First-principles data

* BaCaZn (I4mm, No. 107), (100) slab, 13.5 Å thin film: LDA calculated band gap 0.00 eV
* Ta4Co5, (100) surface slab, ~12 Å thick ({110} of the parent cubic lattice): v2-sregTM calculated band gap 0.00 eV
* NbNi4Al5 (P4/mmm, No. 123): r2SCAN+rVV10 calculated band gap 0.00 eV
* TaNb2Mo13 (P4/mmm, No. 123): HSE06 calculated band gap 0.00 eV
* HfNb2Sb (Cmcm), (001) surface, 7.1 Å film: HSE06 calculated band gap 0.00 eV
* NaOsOCl4 (C2/m, No. 12), 2D sheet, 1 layer thick: HSE06+D3(BJ) calculated band gap 0.00 eV
* LiTiFePt (F-43m), (110) surface, 8.3 Å film: r2SCAN+rVV10 (remark: doubtful) calculated band gap 0.00 eV
* V3W2Al (P4/mmm, No. 123), (110) slab, 8.8 Å thin film: r²SCAN calculated band gap 0.00 eV
* Pd3AuSn, (001) surface slab, thickness t ≈ 9 Å (ordered-cell indices), In substitution at the outermost Sn sites: HISS calculated band gap 0.00 eV
* MgZnBi (C2/m), sheet, 1 layer: rVV10 calculated band gap 0.00 eV
* FeCuSbAsO6 (R3): r²SCAN (remark: doubtful: the gap is so narrow that the bands may be crossed or inverted) calculated band gap 0.10 eV
* BaAgF5 (P-1, No. 2): vdW-DF2 calculated band gap 1.30 eV